{"formula": "InGaAs2(112) [P-4m2] [zincblende (110)]/MoS2(0001) [R3m] heterojunction", "xc": "r2SCAN+rVV10 with HSE06 band edges", "valence offset (film less substrate) [eV]": 0.57, "conduction offset (film less substrate) [eV]": -0.28}
{"formula": "MgSe/ZnSe0.875Te0.125 on InP(001)", "xc": "HSE06+SOC", "electron barrier from the first layer into the second [eV]": -0.488, "hole barrier from the first layer into the second [eV]": -1.168, "calculated first layer's gap [eV]": 3.524, "calculated second layer's gap [eV]": 1.868}